With mBJ, we obtain for TlI-type SnS ((010) plane strained biaxially by -1%) an electron band mass of 0.27 m_0. Experiment gives unstrained SnS (Pnma) an electron mass of 0.45 m_e (density-of-states, approximate).